1. 4H-SiC, interstitial Ni atom, polytype 4H, charge state 0, directional avg.: PBEsol (partly with r²SCAN force constants) + T-matrix and Boltzmann transport (remark: the same calculation in r2SCAN missed its lab check; from a small supercell, whose images affect the defect strongly) lattice heat conductivity for 1 × 10¹⁷ defects per cubic centimetre at room temperature 422 W/m-K, lattice thermal conductivity at room temperature for a defect concentration of 1 × 10¹⁸ cm⁻³ 400 W/m-K, lattice heat conductivity for 1 × 10¹⁹ defects per cubic centimeter at room temperature 319 W/m-K, κ_ph (T = 300 K, N_def = 1 × 10²⁰ cm⁻³) 184 W/m-K
2. GaN, Pt substituting for Ga, 1×10^20 uncharged defects per cm³, each with 3 unpaired electrons: PBEsol (partly with r²SCAN force constants) + T-matrix and Boltzmann transport (remark: the same calculation in r2SCAN missed its lab check; leaves out scattering by the defect's spin or reorientation) κ_lat perpendicular to c at room temperature 89.1 W/m-K, lattice thermal conductivity along the c axis at room temperature 88.7 W/m-K
3. cubic BN (#216), P substituting for B, q = +1, S = 1/2, n_def = 1 × 10²⁰ cm⁻³, no scattering by free electrons or holes: r²SCAN + T-matrix and Boltzmann transport (remark: this method missed its lab check on dopants that give free carriers; the defect's scattering is probably a little low; leaves out scattering by the defect's spin or reorientation) lattice thermal conductivity κ_L at room temperature including only the force-constant perturbation of the defect 585 W/m-K
4. wurtzite AlN (P63mc), vacancy on N's site, charge +3, no free-carrier scattering, 1e20 defects/cm³, averaged over directions: HSE06 (partly with r²SCAN force constants) + T-matrix and Boltzmann transport (remark: the same calculation in r2SCAN missed its lab check on dopants that give free carriers; the defect's scattering is probably a little low; a lower structure may have been missed; this charge state may not be the stable one) k_L (T = 300 K, boundary scattering length 20 nm) 25.0 W/m-K, k_L (T = 300 K, boundary scattering length 100 nm) 48.0 W/m-K, k_L (T = 300 K, boundary scattering length 1000 nm) 81.9 W/m-K
5. C (Fd-3m), interstitial Ti, neutral: PBEsol (partly with r²SCAN force constants) + T-matrix and Boltzmann transport (remark: the same calculation in r2SCAN missed its lab check; rough, as it's largely extrapolated to long waves; from a small supercell, whose images affect the defect strongly) phonon heat conductivity for 1 × 10²¹ defects per cubic centimeter at room temperature 170 W/m-K
6. bixbyite In2O3 (Ia-3), Zr on In's site, C2-symmetric In site, charge +1, no free-carrier scattering, 1e20 defects/cm³: r²SCAN + T-matrix and Boltzmann transport (remark: this method missed its lab check on dopants that give free carriers; the defect's scattering is probably a little low) k_L (T = 300 K, boundary scattering length 20 nm) 3.72 W/m-K, k_L (T = 300 K, boundary scattering length 100 nm) 6.24 W/m-K, k_L (T = 300 K, boundary scattering length 1000 nm) 10.5 W/m-K
7. MgO, Sb substituting for Mg, net charge +3 per defect, number density 1 x 10^20/cm^3, scattering by free charge carriers excluded: PBEsol (partly with r²SCAN force constants) + T-matrix and Boltzmann transport (remark: the same calculation in r2SCAN missed its lab check on dopants that give free carriers) phonon thermal conductivity at room temperature with the defect's mass mismatch but unchanged force constants 43.8 W/m-K
8. zinc-blende GeSi (F-43m), Fe on Ge's site, ordered model, neutral, 1e20 defects/cm³: HSE06 (partly with r²SCAN force constants) + T-matrix and Boltzmann transport (remark: the same calculation in r2SCAN missed its lab check; from a small supercell, whose images affect the defect strongly; the real, disordered material conducts heat much less well) phonon thermal conductivity at room temperature with the defect's mass mismatch but unchanged force constants 122 W/m-K, lattice thermal conductivity κ_L at room temperature including only the force-constant perturbation of the defect 81.8 W/m-K